At the ωB97M-V with measured sublimation enthalpies and rev-vdW-DF2's formation energy of the solid level, the reaction 2 Ni(PF3)4(g) + 4 SiHCl3(g) → Ni2Si(s) + 3 SiCl4(g) + 8 PF3(g) + 2 H2(g) (remark: this method missed its lab check) shows a 298 K reaction enthalpy of 0.38 eV.
At the CCSD(T) with measured sublimation enthalpies and rev-vdW-DF2's formation energy of the solid level, the reaction 2 Al(CH3CH(CH2)CH3)3(g) + NiCp(NO)(g) → NiAl(s) + AlCp(g) + 6 CH3C(CH2)CH3(g) + 3 H2(g) + NO(g) shows a 298 K reaction enthalpy of 4.02 eV.
At the CCSD(T) with measured sublimation enthalpies and rev-vdW-DF2's formation energy of the solid level, the reaction Al(CH3CH(CH2)CH3)3(g) + Ru(chd)(CO)3(g) → RuAl(s) + chd(g) + 3 CH3C(CH2)CH3(g) + 3 CO(g) + 3/2 H2(g) (chd: 1,3-cyclohexadiene) shows a 298 K reaction enthalpy of 2.44 eV.
According to ωB97M(2) with measured sublimation enthalpies, the reaction NiCp(NO)(g) + 23/2 O3(g) → Ni(s) + 5 CO2(g) + 1/2 N2(g) + 23/2 O2(g) + 5/2 H2O(g) (remark: the same calculation in ωB97M-V missed its lab check) has a 298 K reaction enthalpy of -48.60 eV.
At the ωB97M-V with measured sublimation enthalpies level, the reaction Ru(dmpd)2(g) + 11 O2(g) → Ru(s) + 8 CO2(g) + 6 CO(g) + 11 H2(g) (dmpd: 2,4-dimethylpentadienyl) (remark: this method missed its lab check) shows a 298 K reaction enthalpy of -40.02 eV.
According to ωB97M(2) with measured sublimation enthalpies and rev-vdW-DF2's formation energy of the solid, the reaction 5 Ti(CH3)2Cp2(g) + 6 Si2Cl6(g) + 20 H2(g) → Ti5Si3(s) + 9 SiCl4(g) + 30 C2H4(g) (remark: the same calculation in ωB97M-V missed its lab check) has a 298 K reaction enthalpy of 6.14 eV.
At the CCSD(T) with measured sublimation enthalpies level, the reaction Rh(MeCp)(chd)(g) + 63/2 H2O2(g) → Rh(s) + 12 CO2(g) + 39 H2O(g) (chd: 1,3-cyclohexadiene) shows a 298 K reaction enthalpy of -104.77 eV.
According to ωB97M(2) with measured sublimation enthalpies and rev-vdW-DF2's formation energy of the solid, the reaction Co(CO)3(NO)(g) + 2 SiH3N(CH3)2(g) → CoSi2(s) + HN(CH3)2(g) + HCN(g) + 4 CO(g) + 7/2 H2(g) + NH3(g) (remark: the same calculation in ωB97M-V missed its lab check) has a 298 K reaction enthalpy of 2.25 eV.
At the ωB97M-V with measured sublimation enthalpies level, the reaction Ir(cod)Cp(g) + 67/2 H2O2(g) → Ir(s) + 12 CO2(g) + CO(g) + 42 H2O(g) (cod: 1,5-cyclooctadiene) (remark: this method missed its lab check) shows a 298 K reaction enthalpy of -108.88 eV.
At the ωB97M(2) with measured sublimation enthalpies level, the reaction Mo(N(CH3)2)4(g) + 17/6 AlH3(N(CH3)3)(g) → Mo(s) + 17/6 AlH2(N(CH3)2)(g) + 17/6 N(CH3)3(g) + HN(CH3)2(g) + 3/4 H2(g) + 1/12 N2(g) + 1/3 CH4(g) (remark: the same calculation in ωB97M-V missed its lab check) shows a 298 K reaction enthalpy of -0.78 eV.
At the ωB97M-V with measured sublimation enthalpies level, the overall reaction WCl6(g) + 3 SiH4(g) → W(s) + 3 SiCl2(g) + 6 H2(g) (remark: this method missed its lab check) shows a 298 K reaction enthalpy of -0.96 eV.
At the ωB97M(2) with measured sublimation enthalpies and rev-vdW-DF2's formation energy of the solid level, the reaction TiCpCl3(g) + 7/6 Si3H8(g) → TiSi2(s) + 3/2 SiCl2(g) + 5/2 C2H4(g) + 13/6 H2(g) (remark: the same calculation in ωB97M-V missed its lab check) shows a 298 K reaction enthalpy of 1.95 eV.
According to CCSD(T) with measured sublimation enthalpies and rev-vdW-DF2's formation energy of the solid, the reaction Sc(MeCp)3(g) + 3 AlH3(N(CH3)3)(g) → Al3Sc(s) + 3 cyclo[C(CH2)CHCHCHCH](g) + 3 N(CH3)3(g) + 6 H2(g) has a 298 K reaction enthalpy of 5.71 eV.
At the CCSD(T) with measured sublimation enthalpies and rev-vdW-DF2's formation energy of the solid level, the reaction 5 Mo(N(CH3)2)4(g) + 3/2 Si2H6(g) → Mo5Si3(s) + 29/2 HN(CH3)2(g) + 11/2 CH3NCH2(g) shows a 298 K reaction enthalpy of -9.05 eV.
At the ωB97M(2) with measured sublimation enthalpies and rev-vdW-DF2's formation energy of the solid level, the reaction 13 Al(CH3CH(CH2)CH3)3(g) + 3 TiI4(g) → Ti3Al(s) + 12 Al(CH3CH(CH2)CH3)2I(g) + 15/2 CH3CH(CH3)CH3(g) + 15/2 CH3C(CH2)CH3(g) (remark: the same calculation in ωB97M-V missed its lab check) shows a 298 K reaction enthalpy of -1.94 eV.
According to CCSD(T) with measured sublimation enthalpies and rev-vdW-DF2's formation energy of the solid, the reaction Cu(hfac)(vtms)(g) + 2 Al(CH3CH(CH2)CH3)3(g) → CuAl2(s) + vtms(g) + 19/8 CH3C(CH2)CH3(g) + 13/2 CH2CCH2(g) + 2 H2O(g) + 6 HF(g) (hfac: hexafluoroacetylacetonate, vtms: vinyltrimethylsilane, SiC5H12) has a 298 K reaction enthalpy of 11.64 eV.